When Cl6 Rb1 Ru1 (R-3m) is calculated with r2SCAN+SOC, the local orbital moment on Ru for spin quantisation along the a axis is 0.016 Bohr magnetons and the local orbital moment on Cl for spin quantisation along the a axis is 0.006 Bohr magnetons. When Li3Ni2(CO3)4 (P1) is calculated with r2SCAN+U shifted to the HSE06 gap, the direct-transition absorption onset at α = 10 × 10⁴ cm⁻¹ is 2.79 eV. We ran r2SCAN+SOC on Ir4 Si5 (P2_1/m) (remark: The undoped crystal's own electrons and holes change the coefficient by 10 μV/K or more up to 10²¹ per cm³ at 300 K, up to 10²¹ at 600 K and up to 10²¹ at 900 K, and the second set's often at heavier doping and lower temperature too. Those values, of which some even have their sign reversed, hang on the overlap, and on giving electrons and holes the same relaxation time. HSE06 gives these bands no gap) and found that its intrinsic thermopower at 600 K is -2 μV K⁻¹ and its intrinsic thermopower at 900 K is -3 μV K⁻¹. When Al2 Mg3 Se6 (R3) is calculated with r2SCAN+rVV10, the u_rms,∥c(Mg, 298 K) is 0.129 Å, the root-mean-square displacement of magnesium perpendicular to the c axis at 298 K is 0.123 Å, the u_rms,∥c(Al, 298 K) is 0.106 Å, the root-mean-square displacement of aluminum perpendicular to the c axis at 298 K is 0.112 Å, the u_rms,∥c(Se, 298 K) is 0.113 Å and the root-mean-square displacement of selenium perpendicular to the c axis at 298 K is 0.118 Å. We ran r2SCAN+SOC on 2H-MoS2 (P63/mmc) (remark: The undoped crystal's own electrons and holes change the coefficient by 10 μV/K or more up to 10¹⁸ per cm³ at 900 K, and the second set's often at heavier doping and lower temperature too. Those values hang on the gap, and on giving electrons and holes the same relaxation time. r2SCAN usually makes a gap too narrow. HSE06 gives these bands a gap of 1.42 eV) and found that its intrinsic thermopower at 600 K is -67 μV K⁻¹ and its intrinsic thermopower at 900 K is -22 μV K⁻¹. We ran r2SCAN+U on BaLa3Ti4O12 (P1) and found that its electron m* at 3° relative to [1−10] is 1.2 mₑ, its electron m* at 4° relative to [110] is 1.6 mₑ and its effective electron mass at 2° to the c direction is 14 mₑ. We ran r2SCAN meta-GGA on Pd2 Pt1 Zn2 (Cmmm) and found that its η_Q(Pd) is 0.19, its zz component of the Pt electric-field-gradient tensor in its principal axis system is 11.9 ×10²¹ V/m² and its η_Q(Pt) is 0.04. When the Pt(111)/single-layer BiOI junction is calculated with r2SCAN+rVV10 with HSE06 band edges (remark: this method failed a lab check: a barrier's change between two contacts, against spectra), the barrier height Φ_Bn is -0.204 eV.